DFT results

Calculations on Nb3Ge2Sn [#156] with LDA yield an average DOS within approximately ±0.4 eV of the Fermi level of 0.865 states/eV per atom.
Calculations on Ti3W2Si2C7 [R3m] with r2SCAN+rVV10 yield an average DOS within approximately ±0.4 eV of the Fermi level of 0.252 states/eV per atom.